DFT results

r2SCAN+rVV10 with HSE06 band edges gives a substitutional lithium impurity at the cadmium site in tetragonal BeCdSn₂As₄ in I4̄, no. 82 an acceptor ionization energy (0/−) of 0.02 eV and an E_CBM - E(0/−) of 0.81 eV.
r2SCAN+rVV10 predicts that the (0001) surface of Bi4In2S9 in P-3c1 (ending in Bi over 3 S and In, from the bulk band edges) has an EA of 3.78 eV.
r2SCAN predicts that the (112̄0) surface of hexagonal Ti₃S₄ in P6₃/m, no. 176 (a half layer of S termination above Ti) has a work function φ of 4.51 eV.
HSE06 gives monoclinic Ca₂PbBr₆ in C2/m, no. 12 a computed bandgap in the monolayer limit of 4.56 eV.
HSE06 gives a mercury vacancy in cinnabar-type HgSe an E(2+/0) - E_VBM of 0.67 eV, an E_CBM - E(2+/0) of 0.76 eV, an E(0/2−) - E_VBM of 0.69 eV and an E_CBM - E(0/2−) of 0.73 eV.
r2SCAN predicts that Ga on Al's site next to a vacancy of O in α-Al2O3 in R-3c (remark: some electrons of Ga_Al(-2) may be the host's own) has an E_b for (Ga_{Al}–V_{O})²⁻ formed from Ga_{Al}²⁻ + V_{O}⁰ (isolated defects minus complex) of 1.86 eV.
r2SCAN+rVV10 predicts that CuSiO3 in Pmma has a magnetic moment of 0.00 μB/atom.
r2SCAN gives interstitial zinc diffusion in anatase TiO₂ (q = +2) (remark: this method missed its lab check) an E_mig for diffusion in three dimensions of 0.64 eV.
HSE06 gives a gallium-on-cadmium antisite in rhombohedral CdGa₄As₄S in R3m, no. 160 an E(+/0) - E_VBM of 1.24 eV and a donor ionization energy (+/0) of 0.00 eV.
r2SCAN with HSE06 band edges predicts that a carbon-on-aluminum antisite in hexagonal Al₅C₃N in P6₃mc, no. 186 (Wyckoff position 2b at (1/3, 2/3, 0.08)) (remark: further charges may be stable) has an E(+/0) - E_VBM of 1.60 eV and a donor ionization energy (+/0) of 0.02 eV.
HSE06 predicts that a substitutional arsenic impurity at the silicon site complexed with a germanium vacancy in zincblende SiGe in F4̄3m, no. 216 (chemically ordered alloy) (remark: As_Si–v_Ge(-2) can rearrange into a lower defect; v_Ge(-3) can rearrange into a lower defect) has an E_b for E_F at the CBM (isolated defects minus complex) of 1.75 eV.
r2SCAN with HSE06 band edges predicts that a substitutional niobium impurity at the molybdenum site in scheelite-type SrMoO₄ in I4₁/a, no. 88 (remark: further charges may be stable) has an acceptor ionization energy (0/−) of 1.73 eV and an E_CBM - E(0/−) of 3.52 eV.